Calculated properties

Ta₂TiTe₄ in No. 12 by DFT (r2SCAN) -> volume 24.4 A^3/atom
Sr₄SbNTe in No. 63 by r²SCAN+rVV10 -> G 28.3 GPa, E 69.7 GPa, Poisson ratio (ν) 0.23, calculated density 4.71 g/cc, bulk modulus under hydrostatic loading 43.6 GPa, universal anisotropy index (5G_V/GR + KV/KR − 6) 0.33
CdNa₂Br₄ in No. 65 by r²SCAN+rVV10 -> volume 28.2 A^3/atom
PbAgSF in No. 129 by DFT (r2SCAN) -> volume 19.0 A^3/atom